{"formula": "CrF4", "sg": "P21/c", "xc": "r2SCAN+U", "calculated density [g cm⁻³]": 3.49, "formation energy with respect to competing phases [meV/atom]": 39, "experiment": "CrF4 (amorphous): density = 2.89 g/cm³"}
{"formula": "Ta2TeS4", "sg": "P-3m1", "xc": "r2SCAN+rVV10", "calculated density [g cm⁻³]": 6.71, "formation energy with respect to competing phases [meV/atom]": 90, "atomisation energy per atom [eV atom⁻¹]": 5.44, "total DOS at the Fermi energy [per eV per atom]": 0.70}
{"formula": "Mn3AsTe2", "sg": "R-3m", "xc": "DFT (r2SCAN)", "calculated density [g cm⁻³]": 6.24, "atomisation energy per atom [eV atom⁻¹]": 3.30, "total DOS at the Fermi energy [per eV per atom]": 0.28}
{"formula": "BeCaO2", "sg": "P3121", "xc": "DFT (r2SCAN)", "calculated density [g cm⁻³]": 3.21, "formation energy with respect to competing phases [meV/atom]": 33, "atomisation energy per atom [eV atom⁻¹]": 5.96}
{"formula": "FeVMoO7", "sg": "P-1", "xc": "DFT (r2SCAN)", "calculated density [g cm⁻³]": 3.66, "atomisation energy per atom [eV atom⁻¹]": 5.61}
{"formula": "Mg3Na2Cl8", "sg": "R-3m", "case": "spin polarisation off", "xc": "r2SCAN+rVV10", "calculated density [g cm⁻³]": 2.24, "atomisation energy per atom [eV atom⁻¹]": 3.60}
{"formula": "AlPO4", "sg": "P-3", "xc": "DFT (r2SCAN)", "calculated density [g cm⁻³]": 1.37, "formation energy with respect to competing phases [meV/atom]": 39, "atomisation energy per atom [eV atom⁻¹]": 5.88, "experiment": "AlPO4 (phase not stated): density = 2566 kg/m³ (298 K)"}
{"formula": "BiK3Cl6", "sg": "P42/m", "xc": "r2SCAN+rVV10", "calculated density [g cm⁻³]": 3.09, "formation energy with respect to competing phases [meV/atom]": 24, "atomisation energy per atom [eV atom⁻¹]": 3.22}
{"formula": "brookite TiO2", "sg": "Pbca", "xc": "DFT (r2SCAN)", "calculated density [g cm⁻³]": 4.12, "atomisation energy per atom [eV atom⁻¹]": 6.78, "experiment": "density = 4.123 g/cm³ (brookite, 298 K, X-ray cell volume); TiO2 (phase not stated): cohesive energy = 1913 kJ/mol (atomisation enthalpy at 298 K)"}
{"formula": "PaAuSi", "sg": "I41md", "xc": "DFT (r2SCAN)", "calculated density [g cm⁻³]": 12.23, "atomisation energy per atom [eV atom⁻¹]": 5.35, "total DOS at the Fermi energy [per eV per atom]": 0.418}
{"formula": "PbSiAs2", "sg": "I-42d", "xc": "DFT (r2SCAN)", "calculated density [g cm⁻³]": 6.34, "formation energy with respect to competing phases [meV/atom]": 103, "atomisation energy per atom [eV atom⁻¹]": 3.32}
{"formula": "CuTa2S4", "sg": "P3m1", "xc": "r2SCAN+rVV10", "calculated density [g cm⁻³]": 7.47, "formation energy with respect to competing phases [meV/atom]": 24, "atomisation energy per atom [eV atom⁻¹]": 5.80, "total DOS at the Fermi energy [per eV per atom]": 0.31}